r2SCAN meta-GGA predicts that InAl₃Zn₄La₄ (space group Pm, monoclinic) has a lattice constant a of 7.751 Å, a lattice constant b of 4.698 Å, a lattice constant c of 7.804 Å, a density of 5.920 g/cm³, a mean distance to the nearest neighbour of 2.845 Å and a β of the conventional cell of 91.26 °.

DFT (PBEsol) predicts that Pt4AuNi5 (space group P4/mmm) (no spin) has a lattice constant a of 2.702 Å, a lattice constant c of 17.70 Å, a density of 16.32 g/cm³ and a mean distance to the nearest neighbour of 2.595 Å.

HSE06 hybrid DFT predicts that K₄Cd₄As₂BiSb (space group I4mm, tetragonal) (-2.4% biaxial strain in the (110) plane) has a lattice constant a of 6.636 Å, a lattice constant c of 16.05 Å, a density of 5.110 g/cm³, a mean distance to the nearest neighbour of 3.060 Å, a shortest distance from K to its first shell of neighbours of 3.478 Å and a longest distance from K to its first shell of neighbours of 3.794 Å.

r2SCAN meta-GGA predicts that In₈Ag (space group I4/mmm, tetragonal) (at 2 GPa) has a lattice constant a of 9.797 Å, a lattice constant c of 4.493 Å, a density of 7.904 g/cm³ and a mean distance to the nearest neighbour of 3.164 Å.